TASK predicts that CaCoNiSi$_2$ (Imma) has a density of electronic states g(E) within roughly 0.4 eV on either side of the Fermi level of 0.545 states/eV per atom. DFT (LDA) gives HfZrV4 (Cm) a density of electronic states g(E) within roughly 0.4 eV on either side of the Fermi level of 1.641 states/eV per atom. DFT-PBEsol gives Fe$_2$Pd$_5$ (C2/c) a density of electronic states g(E) within roughly 0.4 eV on either side of the Fermi level of 0.860 states/eV per atom, a spin polarisation in the vicinity of the Fermi level of -55.05 % and a maximum spin magnetic moment on a single atom of 3.123 μ_B. DFT-PBEsol predicts that Ta2MoPd9 (P4/mmm) (+3.6% biaxial strain in the (001) plane) has a density of electronic states g(E) within roughly 0.4 eV on either side of the Fermi level of 0.901 states/eV per atom, a spin polarisation in the vicinity of the Fermi level of 27.94 %, a maximum spin magnetic moment on a single atom of 2.232 μ_B, a strain-induced change in total energy of 27.89 meV atom⁻¹ and an average in-plane normal stress (+ tensile, − compressive) of 7.662 GPa. r2SCAN+rVV10 gives hexagonal Laves phase Mn$_2$Co$_3$Ge (P6$_3$/mmc) (-1% (11$\bar{2}$0) biaxial strain) a density of electronic states g(E) within roughly 0.4 eV on either side of the Fermi level of 0.592 states/eV per atom, a spin polarisation in the vicinity of the Fermi level of -46.18 % and a maximum spin magnetic moment on a single atom of 3.872 μ_B. AM05 predicts that WAs (Cmcm) has a density of electronic states g(E) within roughly 0.4 eV on either side of the Fermi level of 0.553 states/eV per atom. DFT-r2SCAN predicts that ordered Hf$_{1.5}$Zr$_{0.5}$InC (P3m1) has a density of electronic states g(E) within roughly 0.4 eV on either side of the Fermi level of 0.274 states/eV per atom. TM predicts that Nb$_4$SiC$_3$ MAX phase (with the lattice vectors of Nb$_4$GaC$_3$) has a density of electronic states g(E) within roughly 0.4 eV on either side of the Fermi level of 0.473 states/eV per atom. DFT-PBEsol predicts that CoAl$_6$Ge$_2$ (P$\bar{6}$) has a density of electronic states g(E) within roughly 0.4 eV on either side of the Fermi level of 0.363 states/eV per atom. DFT-PBEsol gives La$_{12}$Sn$_3$Al (P4/mmm) a density of electronic states g(E) within roughly 0.4 eV on either side of the Fermi level of 1.177 states/eV per atom, a VRH shear modulus G of 26.41 GPa, a polycrystalline Young's modulus (Hill) of 66.78 GPa, an elastic tensor component C$_{11}$ of 71.31 GPa, an elastic tensor component C$_{12}$ of 35.17 GPa and an elastic tensor component C$_{13}$ of 34.98 GPa. MVS predicts that NaLi$_5$Se$_6$ (R32) has a density of electronic states g(E) within roughly 0.4 eV on either side of the Fermi level of 0.312 states/eV per atom. DFT-r2SCAN gives ordered Ba$_{0.5}$Sr$_{0.5}$CoRh$_2$In$_4$ (P2/m) a density of electronic states g(E) within roughly 0.4 eV on either side of the Fermi level of 0.614 states/eV per atom. LAK predicts that ScV$_2$B$_6$ (P6$_3$/mmc) has a density of electronic states g(E) within roughly 0.4 eV on either side of the Fermi level of 0.289 states/eV per atom. DFT-r2SCAN predicts that WPO$_4$F (C2/c) (-1% (001) biaxial strain) has a density of electronic states g(E) within roughly 0.4 eV on either side of the Fermi level of 0.668 states/eV per atom, a strain-induced change in total energy of 1.279 meV atom⁻¹ and an average in-plane normal stress (+ tensile, − compressive) of -1.249 GPa. rVV10 predicts that Ta$_4$MoSSe$_9$ (R3m) (biaxially strained by +2.4% in the (0001) plane, cell otherwise fixed) has a density of electronic states g(E) within roughly 0.4 eV on either side of the Fermi level of 0.580 states/eV per atom, a strain-induced change in total energy of 15.38 meV atom⁻¹ and an average in-plane normal stress (+ tensile, − compressive) of 4.426 GPa. WC gives Ag$_2$BiGaSe$_4$ (P$\bar{1}$) (atomic ordering with C2/m symmetry) a density of electronic states g(E) within roughly 0.4 eV on either side of the Fermi level of 0.251 states/eV per atom. DFT-PBEsol predicts that SrCaPdNiAs$_4$ (P1) ([100] axis strained uniaxially by +1%) has a density of electronic states g(E) within roughly 0.4 eV on either side of the Fermi level of 0.374 states/eV per atom, a strain-induced change in total energy of 0.370 meV atom⁻¹ and an axial stress under uniaxial loading (tensile positive) of 0.652 GPa. DFT-PBEsol predicts that Ti8PdAuZn2 (I4/mmm) has a density of electronic states g(E) within roughly 0.4 eV on either side of the Fermi level of 0.748 states/eV per atom, a VRH shear modulus G of 55.91 GPa, a polycrystalline Young's modulus (Hill) of 147.6 GPa, an elastic tensor component C$_{11}$ of 201.8 GPa, an elastic tensor component C$_{12}$ of 82.57 GPa and an elastic tensor component C$_{13}$ of 125.8 GPa. r2SCAN+D3(BJ) gives W$_3$ZrS$_7$Te (P3m1) (biaxially strained by +1.6% in the (0001) plane, cell otherwise fixed) a density of electronic states g(E) within roughly 0.4 eV on either side of the Fermi level of 0.168 states/eV per atom, a strain-induced change in total energy of 7.726 meV atom⁻¹ and an average in-plane normal stress (+ tensile, − compressive) of 3.857 GPa. DFT-PBEsol predicts that Ba$_3$NiRu$_2$Ir$_3$As$_6$ (F222) has a density of electronic states g(E) within roughly 0.4 eV on either side of the Fermi level of 0.579 states/eV per atom. DFT-PBEsol gives InGeTe2 (Imma) a density of electronic states g(E) within roughly 0.4 eV on either side of the Fermi level of 0.368 states/eV per atom and a relative energy vs. R$\bar{3}$m ordering of 2.266 meV atom⁻¹. DFT-r2SCAN gives Co$_2$NiGa (P4/mmm) (AFM ↑↑↓↓) a density of electronic states g(E) within roughly 0.4 eV on either side of the Fermi level of 0.880 states/eV per atom, a maximum spin magnetic moment on a single atom of 1.741 μ_B and a relative energy vs. the run started with all spins parallel of 84.94 meV per Co atom. HSE06+D3(BJ) gives C$_{12}$H$_{12}$Br$_4$CuN$_2$ (P$\bar{1}$) (+0.8% (100) biaxial strain) (remark: doubtful: a missing or small moment may come from starting with too little spin, or none) a density of electronic states g(E) within roughly 0.4 eV on either side of the Fermi level of 0.068 states/eV per atom. DFT-HSE06 gives InGa$_6$N$_4$As$_3$ (R3m) (-0.5% (0001) biaxial strain) a density of electronic states g(E) within roughly 0.4 eV on either side of the Fermi level of 0.073 states/eV per atom, a strain-induced change in total energy of 0.578 meV atom⁻¹ and an average in-plane normal stress (+ tensile, − compressive) of -1.110 GPa.